Calculated properties

1. an O vacancy with added 2 H near the interface of orthorhombic Hf0.5Zr0.5O2(100) on amorphous SiO2, 0.7 Å into the orthorhombic Hf0.5Zr0.5O2 from interface 1: HISS (remark: one site in one model; a metastable level in HSE06; the passivant doesn't stay bonded at the defect; its depth differs with its charge; the same calculation in HSE06 missed its lab check) defect charge transition energy (+4/+3) above the valence band edge of orthorhombic Hf0.5Zr0.5O2 4.31 eV, defect charge transition energy (+3/+2) above the valence band edge of orthorhombic Hf0.5Zr0.5O2 2.16 eV